Calculated properties

crystal  symmetry  functional  remark  net magnetic moment μ [μ_B/atom]
orthorhombic O7 Sr2 Ta2  Imma, No. 74  r²SCAN  -  0.00
trigonal Bi1 Li1 O6 Te1  P312, No. 149  r²SCAN+rVV10  -  0.00
triclinic F7 Lu1 Zr1  P-1, No. 2  r²SCAN  -  0.00
MgZrTeO6  P312  r²SCAN  -  0.00
rhombohedral N2 Sr1 Th1  R-3m, No. 166  r²SCAN  -  0.00
tetragonal Ac1 Co1 Sb2  P4/nmm, No. 129  r²SCAN  the magnetic order is undecided  0.00
tetragonal O4 Pa1 Pr1  P4/mmm, No. 123  r²SCAN  4f moments left out  0.00
orthorhombic Ce1 Sb1 Zr2  Cmcm, No. 63  r²SCAN+rVV10  the magnetic order is undecided  0.00
hexagonal Bi1 Na3 S4  P6₃/mmc, No. 194  r²SCAN+rVV10  -  0.00
Ti2WAl2C4  P63/mmc  r²SCAN  -  0.00
trigonal Ba2 I2 Ir1  P-3m1, No. 164  vdW-DF-cx  the magnetic order is undecided  0.20
cubic Ag2 Br4 Mg1  Fd-3m, No. 227  PBEsol  -  0.00
tetragonal Ag1 Mg1 Ni2 Sc3  P4/nmm, No. 129  r²SCAN  -  0.00
orthorhombic Au5 Ba4 K1  Cmcm, No. 63  PBE  -  0.00
ThSn3N  R-3m  r²SCAN  -  0.00
Hf2CS MAX phase  P63/mmc  r²SCAN  -  0.00